r2SCAN+rVV10 run on BaN2Br2 [P-3m1] finished: magnitude of C_Q(N) = 5.30 MHz, highest nuclear quadrupole resonance frequency of nitrogen = 3.97 MHz, electric field gradient V_zz at Br = -3.75 ×10²¹ V/m², bromine electric field gradient (EFG) asymmetry parameter = 0.00, magnitude of C_Q(Br) = 28.0 MHz, highest nuclear quadrupole resonance frequency of bromine = 14.0 MHz
r2SCAN run on Ti-Ta compound TiTa2 [P42/mnm] finished: 3d-projected electron count per Ti site in the occupied bands = 2.9, band center ε_3d − E_F of occupied Ti states = -1.13 eV, 5d-projected electron count per Ta site in the occupied bands = 4.1, band center ε_5d − E_F of occupied Ta states = -1.50 eV
r2SCAN run on Ba-Sr-Mg compound Ba2Sr3Mg4 [P-3m1] finished: bulk elastic modulus = 16 GPa
HSE06 run on Li4CoFeO6 [P1] finished: theoretical band gap = 2.00 eV